Simulation summary

CuBa<sub>2</sub>O<sub>3</sub> (Immm), (1 0 0)-oriented surface, d<sub>slab</sub> = 9.4 Å by PBEsol → electron work function 2.7 eV
Al<sub>2</sub>InZn<sub>2</sub> (I4/mmm), (1 0 0)-oriented surface, d<sub>slab</sub> = 5.9 Å by HSE06 (remark: doubtful) → electron work function 4.3 eV
WCrCN (P3m1), (11-20)-oriented surface, d<sub>slab</sub> = 4.2 Å by optB86b-vdW → electron work function 4.7 eV
BaMo3Se3 (P63/m), (10-10) surface, 7.7 Å film by r2SCAN → electron work function 2.5 eV
CoZrSi (Pnma), (0 0 1)-oriented surface, d<sub>slab</sub> = 14.1 Å by r2SCAN+SOC → electron work function 3.4 eV
Fe2Co2Ge, (0001) film, about 12 Å thick (on the ordered crystal's own axes) by HSE06 → electron work function 3.8 eV
Al<sub>3</sub>CuY<sub>2</sub> (Cm), (0 1 0)-oriented surface, d<sub>slab</sub> = 6.6 Å by r2SCAN+SOC → electron work function 3.9 eV
Ga<sub>2</sub>Ir<sub>2</sub>Ta<sub>2</sub>Zr (R-3m), (10-11)-oriented surface, d<sub>slab</sub> = 3.7 Å by LDA → electron work function 4.5 eV
VNi2Te3 (P21/m), sheet, 1 layer by HSE06+D3(BJ) → electron work function 4.8 eV
ReZrSe<sub>4</sub> (C2/m), two-dimensional crystal, 2 ML by r2SCAN → electron work function 5.5 eV
Ga<sub>2</sub>Cu<sub>2</sub>LaMg (P-3m1), (11-20)-oriented surface, d<sub>slab</sub> = 8.5 Å by PBEsol → electron work function 3.9 eV
MgSc2Au2 (P4/mbm), (100) surface, 19.1 Å film by BLYP → electron work function 2.7 eV
AlNi<sub>4</sub>Hf<sub>2</sub>Mg (P-3m1), (10-10)-oriented surface, d<sub>slab</sub> = 7.1 Å by r2SCAN → electron work function 3.9 eV
RhFe<sub>4</sub>Zr<sub>5</sub> (P4/mmm), (1 0 1)-oriented surface, d<sub>slab</sub> = 12.4 Å by HSE06 (remark: doubtful) → electron work function 3.8 eV
Ir<sub>3</sub>Ru (R-3m), (11-20)-oriented surface, d<sub>slab</sub> = 8.1 Å by PBEsol → electron work function 4.9 eV
Ag<sub>3</sub>Au<sub>2</sub>Mg<sub>2</sub> (C2/m), (1 0 0)-oriented surface, d<sub>slab</sub> = 13.2 Å by LDA → electron work function 3.5 eV
Y2CrMoCSi2 (Cm), (010) surface, 5.6 Å film by HSE06 (remark: doubtful: the run may have ended in a false, metastable or unconverged electronic or spin state) → electron work function 3.8 eV
Nb<sub>2</sub>HfSe<sub>6</sub>, two-dimensional crystal by PBEsol → electron work function 5.1 eV
Ni<sub>3</sub>RuY<sub>4</sub> (P4/mmm), (1 1 0)-oriented surface, d<sub>slab</sub> = 9.5 Å by PBEsol → electron work function 3.3 eV
AuCo<sub>2</sub>Hf<sub>2</sub> (P4/mbm), (1 0 1)-oriented surface, d<sub>slab</sub> = 10.2 Å by r2SCAN+rVV10 → electron work function 3.8 eV
Mn2PAs (Pmn21), (010) surface, 10.6 Å film by LDA → electron work function 4.7 eV
InCu<sub>2</sub>Pd<sub>8</sub> (C2/m), (1 0 0)-oriented surface, d<sub>slab</sub> = 13.2 Å by HSE06 → electron work function 4.8 eV
MoTaSe<sub>4</sub>, Sb<sub>Se</sub> (next to 3 Ta) in a sheet, 1 out of 24 by r2SCAN+SOC → electron work function 5.3 eV
InTa<sub>3</sub> (P4/mmm), (1 1 0)-oriented surface, d<sub>slab</sub> = 9.6 Å by r2SCAN+D3(BJ) → electron work function 4.8 eV
Co2AgAl3 (P4/mmm), (110) surface, 8.0 Å film by HSE06 → electron work function 4.7 eV
YTi2Co3 (P4/mmm), (110) surface, 8.4 Å film by BEEF-vdW → electron work function 3.8 eV
Ni<sub>8</sub>Co<sub>3</sub>Fe (P-31m), (10-10)-oriented surface, d<sub>slab</sub> = 3.7 Å by HSE06 (remark: doubtful: the cells may be in different spin or electronic states, so their differences needn't come from the stated change) → electron work function 4.2 eV
PdSn (P63/mmc), (11-20) surface, 4.1 Å film by r2SCAN+SOC → electron work function 4.7 eV
Ni<sub>2</sub>CoWSi<sub>5</sub> (P3m1), (11-20)-oriented surface, d<sub>slab</sub> = 5.6 Å by EV93 → electron work function 4.3 eV
Sn<sub>4</sub>Mn<sub>6</sub>LaGe<sub>2</sub> (P6/mmm), (10-11)-oriented surface, d<sub>slab</sub> = 8.1 Å by LDA → electron work function 4.5 eV
MgMnGe (P4/nmm), (100) surface, 9.6 Å film by optB86b-vdW → electron work function 4.4 eV
NbTiO<sub>4</sub>, (110)-cut slab, ~7 Å thick ({100} of the parent tetragonal lattice), outermost O replaced by Se by r2SCAN → electron work function 5.3 eV